First-principles data

Formula & Symmetry & System & Method & Remark & Axial ¹⁹⁵Pt hyperfine coupling b (A∥ = a + 2b) [MHz] \\
\hline
diamond cubic Si & Fd-3m & Pt on Si's site next to S on Si's site, charge -1, spin 1/2, about Cs symmetry, nucleus: Pt with 4 Si at 2.35 to 2.79 Å and 1 S at 2.40 Å, part of the defect and with the most spin & DD-PBE0 on HSE06 geometries & transition-metal guests' couplings missed their lab check; this charge is never the stable one; the orbital term is left out, and may be large & 239 \\
alpha-Al2O3 & - & platinum-for-aluminum substitution (PtAl), charge -1, spin 1, about C3 symmetry, nucleus: Pt with 6 O at 2.09 to 2.22 Å, part of the defect and with the most spin & DD-PBE0 on HSE06 geometries & transition-metal guests' couplings missed their lab check; the orbital term is left out, and may be large & -25.1 \\
4H-SiC & - & platinum-for-silicon substitution (PtSi), 4H polytype, charge +1, spin 1/2, on the hexagonal site of Si, about Cs symmetry, nucleus: Pt with 4 C at 2.01 to 2.07 Å, part of the defect and with the most spin & DFT-HSE06 & transition-metal guests' couplings missed their lab check; the orbital term is left out, and may be large & 347 \\